initially clean W(110) surface with H at a coverage of 14.2 × 10¹⁴ cm⁻², recoil ejection of WH from the surface, kick along the outward normal to the group WH as a whole with ligands that it shared with its neighbours, which has 10 W-W, 2 W-H and 2 H-W bonds to the surface and whose W lies 1.10 Å below the highest atom, 0.85 nm² cell at 0 K by r2SCAN molecular dynamics (remark: not checked against measurements) → estimated residual outward kinetic energy of W after escape, for a recoil energy of 11.74 eV 0.55 eV, estimated residual outward kinetic energy of W after escape, for a recoil energy of 14.98 eV 4.28 eV